PET-MAD, on a structure that it relaxed and DFT didn't gives the (100) surface plane of Y6NiZn2 (Immm) a ΔE_ads of H* (MLFF energy, MLFF-optimised geometry) of -1.11 eV, an energy of adsorption of CH3 from a machine-learning force field (MLFF) at the MLFF-relaxed geometry of -0.43 eV and a ΔE_H* − ΔE_CH3* (ML potential, structure optimized with the same potential) of -0.68 eV.